r2SCAN+SOC predicts that the B11 TiAg (101) surface (P4/nmm) (slab thickness = 5.4 Å) (remark: doubtful: it includes the strain energy of another functional's geometry) has a surface energy of 1.7 J/m2. r2SCAN+rVV10+SOC predicts that RuS (P4/nmm) has a density of states within about 0.2 eV of the Fermi level of 0.296 states/eV per atom and a mean Fermi velocity of 5.308 10⁵ m/s. SevenNet-l3i5 (machine-learned potential) predicts that a neutral Te-on-Pb antisite in Pb2CdTe3 (Immm) (30-atom cell, from the pure elements) has a defect formation energy of 1.2 eV. HSEsol gives the point defect Al_Cu× in HfTiCo₂Cu₂Al₂ (P4̄m2) (32 atoms per supercell) a density of states within about 0.4 eV of the Fermi level of 0.508 states/eV per atom. r²SCAN predicts that the Sr₂AgZn (010) surface (Amm2) (slab thickness = 9.1 Å) has a work function of 2.9 eV. GGA-PBEsol predicts that the point defect Va_Al× in Sc₃AlN₂ (P6₃/mmc) (relative to the pure elements, supercell of 48 atoms) has a defect formation energy of 2.1 eV. HSE gives HfIrCoAl (F4̄3m) a density of states within about 0.2 eV of the Fermi level of 0.196 states/eV per atom, a spin polarisation near the Fermi level of 100 % and a largest spin moment on one atom of 1.546 μB. r²SCAN predicts that the point defect Zr_Ba in tetragonal BaO₂ (I4/mmm) (1/16 substitution) (remark: doubtful: the cells may differ in a second way, such as a distortion that only some of them made, so their differences needn't come from the stated change) has a mean distance from the doped site to its 10 nearest neighbours of 2.473 Å. HSE gives the (11-20) surface of SrMgAu2Ge2 (P-3m1) (4.4 Å film) a calculated band gap of 0.0 eV. r²SCAN gives TiMoCu (P4/nmm) a lattice constant a of 3.136 Å and a lattice constant c of 8.829 Å. r2SCAN+SOC gives InGa₂Al₂Sb₅ (Cm) a calculated smallest direct gap of 0.664 eV. HSE predicts that the point defect Mg_Ir× in Mg₃ZrIr₄ (P4/mmm) (relative to the pure elements, supercell of 32 atoms) (remark: doubtful: it includes the strain energy of another functional's geometry) has a defect formation energy of 0.9 eV. BLYP predicts that the SrTcO₃ (100) surface (C2/m) (slab thickness = 6.1 Å) has an ionization energy of 3.0 eV. DFT-LDA predicts that a neutral Sn vacancy (site 3 of 4) in Sn4SiGe5 (Cm) (30-atom cell, from the pure elements) has a defect formation energy of 1.6 eV. r²SCAN gives the (100) surface of Sn2GeSi2 (C2/m) (10.4 Å film, hydrogen-capped) an ionization energy of 4.2 eV. optB88-vdW predicts that the point defect Va_Ca× in CaNbPd₆ (P4/mmm) (relative to the pure elements, supercell of 32 atoms) (remark: doubtful: it includes the strain energy of another functional's geometry) has a defect formation energy of 3.4 eV. r²SCAN gives the point defect N_Cr× (8-fold site) in Cr₈N (P4₂/mnm) (36 atoms per supercell) (remark: doubtful: the cells may be in different spin or electronic states, so their differences needn't come from the stated change) a density of states within about 0.4 eV of the Fermi level of 0.412 states/eV per atom. r²SCAN predicts that the Ta₃WMo₂ (110) surface (P4/mmm) (slab thickness = 4.5 Å) has a surface energy of 3.0 J/m2. DFT-LDA gives the InGaAlP₃ (010) surface (Cc) (slab thickness = 11.9 Å) (remark: doubtful: it includes the strain energy of another functional's geometry) a surface energy of 1.0 J/m2. optB86b-vdW predicts that the point defect Sᵢ× in Hg₄S₂SeTe (Pmm2) (relative to the pure elements, supercell of 32 atoms) (remark: doubtful: it includes the strain energy of another functional's geometry) has a defect formation energy of 0.4 eV. r2SCAN+rVV10 predicts that W₃SnS₇Se (P3m1) has a lattice constant a of 3.286 Å and a lattice constant c of 24.96 Å. PBEsol+DMFT gives the (110) surface of Fe2NiAs (I-4) (12.9 Å film) a largest lasting moment of a d shell in the paramagnet of 2.219 μB and a largest instantaneous moment of a d shell of 2.579 μB. r2SCAN+D3(BJ)-ATM predicts that Cd substituting for Hg (site 2 of 3) in Hg3Zn3SeTe5 (Pm) (1 in 6) has a substitution energy of -0.7 eV. GGA-PBEsol gives Au substituting for Pt in Pt2Ni3Cu5 (P-6m2) (16.7% Au) a density of states within about 0.4 eV of the Fermi level of 1.003 states/eV per atom and a largest spin moment on one atom of 0.162 μB. HSE gives L12 VRh₃ (remark: doubtful: it includes the strain energy of another functional's geometry) an energy of formation of -0.5 eV/atom. SevenNet-l3i5+D3(BJ) (machine-learned potential) gives Ba₂Lu₂O₅ (C2/m) an energy of formation of -3.2 eV/atom. HISS predicts that the (100) surface of InAlAsSb (Pmmn) (7.5 Å film) (remark: doubtful) has a density of states within about 0.2 eV of the Fermi level of 0.342 states/eV per atom. GGA-PBEsol predicts that the point defect Rh_Ir in Y₂Ir₃Zn (R3̄m) (1/12 substitution) has a substitution energy of -0.1 eV. r2SCAN+D3(BJ) predicts that the point defect Sn_Hf (site 2 of 2) in Hf₄ZrS₁₀ (P3̄m1) (1/12 substitution) has a substitution energy of 4.4 eV. r²SCAN predicts that the point defect Sn_Bi in BaCuBi (P6₃/mmc) (1/8 substitution) has a lattice constant a of 4.690 Å, a lattice constant c of 9.717 Å, a mean distance from the doped site to its 3 nearest neighbours of 2.609 Å and a change in volume per atom of -0.028 %. r²SCAN predicts that the (010) surface of SrSn5Te6 (C2/m) (20.2 Å film) has a surface energy of 0.3 J/m2. HISS gives a 2D sheet of PtSSe (Cm) (2L) (remark: doubtful: this k-mesh is coarse for a metal) an electron affinity of 4.7 eV.